Compound; Space group; Functional; Result
Ga2GeN4Zn; I-42m, No. 121; a fit to the RPA's screening (on r2SCAN's bands); screening parameter 1.43 Å⁻¹
Cd4I2Te3; I-4m2, No. 119; rev-vdW-DF2; total magnetic moment per atom 0.0 μB/atom